* monoclinic V$_{2}$LaCs$_{3}$O$_{8}$ (P2$_{1}$/m, no. 11): PBE+U largest spin moment on one atom 0.000 μB
* orthorhombic Cr$_{2}$Ag$_{4}$O$_{5}$ (Fddd, no. 70): PBE+U largest spin moment on one atom 2.890 μB